Simulation summary

Task: estimate the DFT (LDA) result for AgPbBr3 (Pm, no. 6) (remark: doubtful).
Answer: electron effective mass m* 0.38 mₑ

Q: What does DFT-r2SCAN give for LiIrSe2 (P-3m1, no. 164) (remark: doubtful)?
A: The electron effective mass m* is 0.35 mₑ.

Task: estimate the DFT-r2SCAN result for YAlSbAsO8 (I-4m2, no. 119).
Answer: electron effective mass m* 0.40 mₑ

Q: What does TPSS give for chalcopyrite CdSiSb2 (remark: doubtful: the gap is so narrow that the bands may be inverted)?
A: The electron effective mass m* is 0.02 mₑ.